{"compound": "trigonal In6SbAs5", "space_group": "P3m1", "system": "-3% uniaxial strain parallel to [0001]", "method": "r2SCAN+D3(BJ)", "theoretical band gap [eV]": 0.00}
{"compound": "trigonal HgZn2SeTe2", "space_group": "P3m1", "system": "P = 4 GPa", "method": "B3LYP", "theoretical band gap [eV]": 0.96}